{"formula": "gaseous NbF5(NCMe)", "case": "name: (acetonitrile)pentafluoroniobium", "xc": "ωB97X-D3(BJ)", "shortest Nb-F distance (center to ligand) [Å]": 1.836, "longest Nb-F distance (center to ligand) [Å]": 1.872, "Nb-N distance [Å]": 2.331, "smallest F-Nb-F angle [degrees]": 89, "largest F-Nb-F angle [degrees]": 162, "smallest F-Nb-N angle [degrees]": 81}